Simulation summary

At the DD-RSH-CAM level, the Cr(i) defect in rhombohedral PZT 50/50 (space group #160) (remark: a lower state may be missing; a further charge may be stable; this method missed its lab check) shows a minimum stable charge state of 0.00 e. At the DFT-HSE06 level, the Nb(Mg) defect in cubic MgZn7Se8 (space group #216) (ordered phase of the alloy) shows a minimum stable charge state of 0.00 e. At the DFT-HSE06 level, Si on P's site in InAlP2 (space group P-4m2) (remark: not checked against measurements) shows a minimum stable charge state of -1 e. At the DD-RSH-CAM level, Ag on Al's site in Al7BN8 (space group Cm) (an ordered alloy, on the 4b site with 4 N neighbours at a mean 1.90 Å) (remark: a charge may not be stable; the carriers may be the host's own) shows a minimum stable charge state of -4 e. At the DD-RSH-CAM level, interstitial Ti in Si2CN4 (space group Aea2) (remark: a lower state may be missing; the carriers may be the host's own; a charge may not be stable; a further charge may be stable; this method missed its lab check) shows a minimum stable charge state of -4 e. According to r²SCAN with HSE06 band edges, a vanadium-for-silicon substitution in zircon-type ZrSiO4 (remark: a further charge may be stable; a charge may not be stable; the carriers may be the host's own; this method missed its lab check) has a minimum stable charge state of -2 e. At the DFT-HSE06 level, Mo on Al's site in Al8SbAs7 (space group F-43m) (an ordered alloy, on the 16e site with 3 As + 1 Sb neighbours at a mean 2.49 Å) (remark: a charge may not be stable) shows a minimum stable charge state of -1 e. At the r²SCAN with HSE06 band edges level, the Er(Bi) defect in ferroelectric strontium bismuth tantalate shows a minimum stable charge state of 0.00 e. At the r²SCAN with HSE06 band edges level, the Pt(i) defect in sphalerite zinc selenide (remark: a lower state may be missing; a further charge may be stable) shows a minimum stable charge state of 0.00 e. At the DFT-HSE06 level, the P(Y) defect in rhombohedral yttrium oxyfluoride shows a minimum stable charge state of -2 e. At the r²SCAN+rVV10 with HSE06 band edges level, the Sn(Te) defect in rhombohedral bismuth telluride (occupying the 6c position, with site-to-neighbor distances to 3 Bi and 2 Te averaging 3.36 Å) (remark: a lower state may be missing; a further charge may be stable; this method missed its lab check) shows a minimum stable charge state of -2 e. At the DD-RSH-CAM level, the Bi(Mo) defect in 3R-molybdenum disulfide (space group #160) (remark: a charge may not be stable; this method missed its lab check) shows a minimum stable charge state of -2 e. At the r²SCAN+rVV10 with HSE06 band edges level, Nb on Mg's site in Mg3CdTe4 (space group P-43m) (an ordered alloy) (remark: a further charge may be stable) shows a minimum stable charge state of 0.00 e. At the DD-RSH-CAM level, Cd on Y's site in YAG (Y3Al5O12) (space group Ia-3d) (remark: a further charge may be stable; this method missed its lab check) shows a minimum stable charge state of -1 e. According to DD-RSH-CAM, Er on Zn's site in zinc-blende ZnS (space group F-43m) (remark: a charge may not be stable; a further charge may be stable; this method missed its lab check) has a minimum stable charge state of -1 e. According to DFT-HSE06, the Ce(Hf) defect in HZO (space group #65) (remark: a further charge may be stable; not checked against measurements) has a minimum stable charge state of -1 e. According to DD-RSH-CAM, the Ru(i) defect in cubic dysprosium oxide (remark: a lower state may be missing; a further charge may be stable; this method missed its lab check) has a minimum stable charge state of -2 e. According to DFT-HSE06, Ca on Ga's site in alpha-Ga2O3 (space group R-3c) (remark: not checked against measurements) has a minimum stable charge state of -1 e. According to DD-RSH-CAM, the Ti(Al) defect in tetragonal Al2SbAs (space group #115) (ordered phase of the alloy) (remark: this method missed its lab check) has a minimum stable charge state of -1 e. According to r²SCAN with HSE06 band edges, the Pt(Al) defect in monoclinic ScAl7N8 (space group #8) (ordered alloy, Wyckoff position 2a, coordinated by 4 N at an average distance of 1.91 Å) has a minimum stable charge state of -3 e. According to DFT-HSE06, the Rh(Be) defect in alpha-beryllium oxide has a minimum stable charge state of -3 e. At the DFT-HSE06 level, C on S's site in Ge4SeS3 (space group P-1) (an ordered alloy, on the 2i site with 3 Ge neighbours at a mean 2.43 Å) (remark: a further charge may be stable) shows a minimum stable charge state of -2 e. According to DFT-HSE06, Rh on Pb's site in galena (PbS) (space group Fm-3m) (remark: a charge may not be stable; a further charge may be stable; this method missed its lab check) has a minimum stable charge state of -2 e. According to DFT-HSE06, the Si(i) defect in cubic MgZn3Se4 (space group #215) (ordered phase of the alloy) (remark: a lower state may be missing; this method missed its lab check) has a minimum stable charge state of 0.00 e. At the r²SCAN+rVV10 with HSE06 band edges level, the Nb(Zn) defect in sphalerite zinc telluride (remark: a charge may not be stable) shows a minimum stable charge state of -1 e. According to DD-RSH-CAM, interstitial Mo in monoclinic ZrO2 (space group P21/c) (remark: a lower state may be missing; this method missed its lab check) has a minimum stable charge state of -2 e. At the r²SCAN with HSE06 band edges level, the Ar(i) defect in rutile germanium dioxide (remark: the carriers may be the host's own; a lower state may be missing) shows a minimum stable charge state of 0.00 e. At the DFT-HSE06 level, the C(N) defect in monoclinic GaAl7N8 (space group #8) (chemically ordered alloy, host site 2a with 3 Al/1 Ga coordination, d_avg = 1.91 Å) (remark: not checked against measurements) shows a minimum stable charge state of -1 e. According to r²SCAN with HSE06 band edges, interstitial Ar in cubic Sc2O3 (space group Ia-3) (remark: the carriers may be the host's own; a lower state may be missing; a further charge may be stable) has a minimum stable charge state of -1 e. At the r²SCAN with HSE06 band edges level, the Cu(La) defect in hexagonal lanthanum oxide (remark: a charge may not be stable; a lower state may be missing; a further charge may be stable; this method missed its lab check) shows a minimum stable charge state of -4 e. According to r²SCAN with HSE06 band edges, the P(Al) defect in cubic InAl3As4 (space group #215) (ordered phase of the alloy) (remark: a charge may not be stable) has a minimum stable charge state of -2 e. At the r²SCAN+rVV10 with HSE06 band edges level, the Ni(i) defect in cristobalite-like germanium diselenide (space group #122) (remark: a lower state may be missing; a further charge may be stable) shows a minimum stable charge state of -1 e.